Simulation summary

defect complex of N_O and F near the interface of amorphous Al₂O₃ on amorphous InGaZnO₄, d_int = 0.2 Å (in a-InGaZnO₄, from interface #1) by HSE (remark: one site in one model; this method missed its lab check) → isotropic N-14 hyperfine coupling of the atom with the most spin (charge state +1) 42.1 MHz
N-decorated O vacancy near the interface of amorphous HfO₂ on amorphous InGa₃Zn₂O₈, d_int = 0.2 Å (in a-HfO₂, from interface #1) by HSE (remark: one site in one model; this method missed its lab check) → isotropic N-14 hyperfine coupling of the atom with the most spin (charge state 0) 22.6 MHz
Ga vacancy near the interface of Al2O3 on GaN(0001), 1.6 Å into GaN from interface 2, N-polarity (0001̄) face of GaN touching Al₂O₃, 4 bonds to N by HSE (remark: one site in one model; this method missed its lab check) → isotropic N-14 hyperfine coupling of the atom with the most spin (charge state -2) 33.9 MHz
N-decorated O vacancy near the interface of amorphous Al₂O₃ on amorphous InGaZn₄O₇, d_int = 0.2 Å (in a-InGaZn₄O₇, from interface #2) by HSE (remark: one site in one model; this method missed its lab check) → isotropic N-14 hyperfine coupling of the atom with the most spin (charge state +3) 20.8 MHz
N-decorated O vacancy near the interface of amorphous Al₂O₃ on amorphous In₃GaZn₂O₈, d_int = 5.2 Å (in a-Al₂O₃, from interface #1) by HSE (remark: one site in one model; this method missed its lab check) → isotropic N-14 hyperfine coupling of the atom with the most spin (charge state 0) 24.5 MHz